compound  symmetry  case  method  result
Sr2InSn (100) surface  P2_1/m  6.2 Å film  rev-vdW-DF2  density of states within about 0.2 eV of the Fermi level 0.598 states/eV per atom
Fe2Ge  -  thin (110)-oriented layer, about 11 Å thick, with Mn for the outermost Fe  DFT (PBEsol)  density of states within about 0.2 eV of the Fermi level 0.920 states/eV per atom; spin polarisation near the Fermi level -0.59 %; largest spin moment on one atom 2.227 μB
Ti6Ni2N  C2/m  -  DFT-LDA  density of states within about 0.2 eV of the Fermi level 0.880 states/eV per atom
FeNiCu2  P4mm  -  r2SCAN meta-GGA  density of states within about 0.2 eV of the Fermi level 0.535 states/eV per atom; mean Fermi velocity 4.960 10⁵ m/s; spin polarisation near the Fermi level -49.98 %; largest spin moment on one atom 2.934 μB